Simulation summary

N at the Σ11 (113)[1-10] symmetric tilt grain boundary in fcc Ir, 1.17 solute atoms per nm² by RPBE (remark: the same calculation in r2SCAN missed its lab check) => segregation energy at the most stable site, relative to the most stable site in bulk Ir (negative = bound) -0.43 eV